First-principles data

crystal  case  functional  remark  ⁵⁷Fe isotropic HFC constant [MHz]  anisotropic ⁵⁷Fe hyperfine coupling constant b (A∥ = a + 2b) [MHz]
wurtzite GaN  native N interstitial paired with Fe replacing Ga, charge 0, spin 2, about Cs symmetry, nucleus: Fe with 5 N at 1.77 to 2.06 Å, part of the defect and with the most spin  DD-PBE0 on HSE06 geometries  transition-metal guests' couplings missed their lab check; the orbital term is left out, and may be large  -14.3  -3.64
cubic Y2O3  Fe replacing Y, charge +2, spin 3/2, on the Y site with 6 O at a mean 2.28 Å, about S6 symmetry, nucleus: Fe with 6 O at 1.94 Å, part of the defect and with the most spin  PBEsol on HSE06 geometries  transition-metal guests' couplings missed their lab check; the orbital term is left out, and may be large  -14.1  0.45